Simulation summary

elemental ruthenium (Ru) (P6₃/mmc, No. 194), bromine diffusing interstitially, fastest diffusion direction, in the (001) plane, p(HBr) = p(H₂) = 1 bar, assuming a dilute solution and no compound formation; r2SCAN + harmonic transition-state theory (remark: not checked against measurements; the small cell strains the interstitial, raising its energy; the small cell strains the saddle, raising its energy); log10 P (permeability in atoms/m/s, T = 100 °C) -127.8; log10 P (permeability in atoms/m/s, T = 400 °C) -63.4; log10 P (permeability in atoms/m/s, T = 800 °C) -33.5
iridium (Ir) (Fm-3m, No. 225), nitrogen diffusing interstitially, p(N₂) = 1 bar, dilute-solution approximation, compound formation neglected; RPBE + harmonic transition-state theory on rescaled r2SCAN geometries and vibrations (remark: the same calculation in r2SCAN missed its lab check on diffusivities); log10 P (permeability in atoms/m/s, T = 100 °C) -52.4; log10 P (permeability in atoms/m/s, T = 400 °C) -21.0; log10 P (permeability in atoms/m/s, T = 800 °C) -6.3
tantalum heminitride (Ta₂N) (P-31m, No. 162), oxygen diffusing interstitially, 1 bar O₂ atmosphere, fastest transport direction, lying in the (001) plane, ideal dilute solution assumed, compound formation excluded; r2SCAN + harmonic transition-state theory (remark: not checked against measurements; beyond the dilute limit, so only a formal value); log10 P (permeability in atoms/m/s, T = 100 °C) 24.1; log10 P (permeability in atoms/m/s, T = 400 °C) 21.1; log10 P (permeability in atoms/m/s, T = 800 °C) 19.7
ScAl (Pm-3m), O migration by the interstitial mechanism, under 1 bar of O2, as if the solution stayed dilute and no compound formed; r2SCAN+rVV10 + harmonic transition-state theory on rescaled r2SCAN geometries and vibrations (remark: not checked against measurements; beyond the dilute limit, so only a formal value); log10 P (permeability in atoms/m/s, T = 100 °C) 54.2; log10 P (permeability in atoms/m/s, T = 400 °C) 38.1; log10 P (permeability in atoms/m/s, T = 800 °C) 30.7